First-principles data

RPBE gives a single Cu adatom on one layer of pseudomorphic Ta on W(110) (remark: not checked against measurements; the added element's arrangement is assumed) a minimum activation energy for surface diffusion by hopping of 0.246 eV.

GGA-PBEsol predicts that a single Co adatom on one layer of pseudomorphic Ag on Mo(110) (remark: not checked against measurements; the clean slab's structure differs between functionals; the added element's arrangement is assumed) has a minimum activation energy for surface diffusion by hopping of 0.341 eV and an E_a (exchange mechanism, adatom with surface atom) of 0.881 eV.

RPBE predicts that a C adatom on Ru(0001) (remark: the same calculation in r2SCAN+rVV10 missed its lab check on barriers) has a minimum activation energy for surface diffusion by hopping of 0.747 eV.

r2SCAN+rVV10 predicts that a single Mo atom adsorbed on monolayer 1T-HfS₂ (remark: this method missed its lab check on barriers; assumes that the spin changes freely along the path) has a minimum activation energy for surface diffusion by hopping of 1.396 eV.